Computed values

[r²SCAN] Ru2ZrSn (Fm-3m), at 300 K: frequency ω at which the normalized cumulative κL reaches 50% = 122 cm⁻¹, frequency ω at which the normalized cumulative κL reaches 90% = 190 cm⁻¹